At the detailed balance with unit sticking on optB88-vdW//rev-vdW-DF2 level, Al(CH3)F2 on the Al-terminated (100) surface of RuAl (remark: the same calculation in rev-vdW-DF2 missed its lab check on binding energies) shows a desorption rate constant at 200 °C, log10(k/s⁻¹) of -7.8, a desorption rate constant at 300 °C, log10(k/s⁻¹) of -3.4 and a desorption rate constant at 400 °C, log10(k/s⁻¹) of -0.2. According to r²SCAN on r²SCAN+rVV10 geometries, a C atom (in C6H6N; bonded to H and 2 C, and to Mo of the surface; C-C 1.43 to 1.46 Å, C-surface Mo 2.25 Å; one of 2 alike) of the adsorbed product of the step aniline → NHPh* + H* (aniline dissociates at a bond to H) on bare (110)-oriented molybdenum surface (surface concentration Γ = 0.89 nm⁻²) (remark: the product may have lower forms) has a ground-state Bader charge of C of -0.19 e, a QTAIM charge of C in the presence of the core hole, including the hole's charge of -1.27 e, an adsorbate Bader electron gain in the core-hole state (overstates charge transfer) of 0.86 and a spread of the C 1s initial-state shifts across like atoms (highest minus lowest) of 0.23 eV. According to GGA-PBEsol, C interstitial at the asymmetric Σ75 (3 -4 0)/(2 -11 10) grain boundary in fcc Ir (misorientation 52.2°) (site ranked 3 of 160 by stability with a machine-learned interatomic potential (1 = most stable), 0.9 solute atoms/nm²) (remark: not checked against measurements) has a segregation energy, E_seg = E(segregated) − E(most stable site in bulk Ir) of -1.66 eV. According to BEEF-vdW on rescaled rev-vdW-DF2 geometries, the Si/Ti-terminated (0001) face of Ti5Si3 with one nitrogen atom substituted at a top-layer silicon site (remark: the same calculation in rev-vdW-DF2 missed its lab check on pure metals) has a substitution energy of N for Si (N referenced to gas-phase NH3 minus 3/2 H2, Si to solid Si) of -0.45 eV and an energy change on moving the impurity to this site from an equivalent site 5.1 Å below the surface of -2.41 eV. At the r2SCAN meta-GGA level, rock salt-type GaN:Zn,Ta (4.17% Zn, 2.08% Ta, relative to all cations) (unstressed, disorder represented by a single Ga45Zn2TaN48 quasirandom cell) (remark: not checked against measurements) shows a lattice parameter a of 4.231 Å. At the HSE06 hybrid DFT level, an O-site vacancy adjacent to an O-site vacancy in monoclinic hafnium dioxide (charge -1, spin 1/2, on the O site with 4 Hf at a mean 2.20 Å and the O site with 4 Hf at a mean 2.20 Å, about Ci symmetry, nucleus: O with 3 Hf at 2.04 to 2.13 Å, 3.69 Å from the atom with the most spin, mean of 2 alike) shows a principal component of A(¹⁷O) with the smallest absolute value of -2.76 MHz, a principal component of A(¹⁷O) with the second-largest magnitude of -2.79 MHz, a largest-magnitude principal value of the ¹⁷O hyperfine tensor of -4.40 MHz and a core-polarisation term of the isotropic ¹⁷O HFCC of 0.22 MHz. According to ωB97X-D3(BJ), gaseous Fe(dmbd)(CO)2⁻ (doublet, anion of: dicarbonyl(2,3-dimethylbutadiene)iron) has a maximum net Hirshfeld spin population (α − β) on one metal-bound CO of -0.10. According to HSE06 on r²SCAN geometries, a metal with a share of the trapped electrons at interstitial H (charge -1; with two electrons trapped on metals) in amorphous In-Ga-Zn oxide (In:Ga:Zn = 1:3:2) (remark: such values missed their lab check; a learned potential made the glass; some sites include a lasting rearrangement of the glass; most sites are probably less stable than at charge +1) has an average absolute value of e²qQ/h (C_Q) for ⁶⁷Zn at 4 such sites occupied by zinc of 24.2 MHz, a smallest magnitude of C_Q = e²qQ/h for ⁶⁷Zn among 4 sites where the species is Zn of 17.9 MHz, a highest absolute value of C_Q(⁶⁷Zn) across 4 Zn-occupied sites of 35.9 MHz, a ⁶⁷Zn C_Q magnitude std. dev. (1σ, 4 Zn sites) of 8.2 MHz, a site-averaged magnitude of the ⁷¹Ga NMR quadrupolar coupling C_Q (15 such Ga sites) of 22.1 MHz and a minimum absolute ⁷¹Ga quadrupolar coupling constant C_Q among 15 sites where that atom is Ga of 12.4 MHz. According to GGA-PBEsol, perovskite BaSnO3 ((111) film at +2% biaxial strain, space group R-3c) (remark: not checked against measurements; functionals give different space groups) has a ΔE_strain relative to the unstrained structure of 47.5 meV per formula unit and a mean in-plane stress (positive for tension) of 5.4 GPa. At the r2SCAN meta-GGA level, a free-standing 0.19 nm thick (100) film of Mo3Al (Pm-3n) (1 atomic layer, both faces Al/Mo-terminated, 300 K, current along the more conductive in-plane <100> axis) (remark: not checked against measurements; magnetic here, unlike the bulk, perhaps spuriously; functionals differ widely on its moments) shows a G_ball/W (ΔEF = -0.2 eV) of 3.45 G₀/nm, a G_ball/W (ΔEF = -0.1 eV) of 3.77 G₀/nm, a G_ball/W (ΔEF = +0.1 eV) of 5.51 G₀/nm and a G_ball/W (ΔEF = +0.2 eV) of 5.95 G₀/nm. According to vdW-DF2, OH adsorbed on bare cubic TaN(100), distorted (coverage 0.65 per nm², intact) (remark: the same calculation in r2SCAN+rVV10 missed its lab check; the thin slab distorts; the surface is metastable, as it has a lower form) has a binding energy to the surface (negative if bound) of -4.48 eV. At the HISS level, a Ge dangling bond (backed by two O and one Ge) with added F near the interface of GeO2 on Ge(001) (model 2) (depth in a-GeO2 = 1.2 Å, relative to interface 1) (remark: one site in one model; the site was built around H, so may be tight; a lower structure may be missing; not checked against measurements) shows a reaction energy ΔE for passivation with a reservoir of F2 molecules (Fermi level in the middle of the germanium band gap, negative when exothermic) of -4.18 eV and an energy of passivation by HF with elimination of 1/2 H2 (EF midway between the Ge VBM and CBM, negative if exothermic) of -1.14 eV.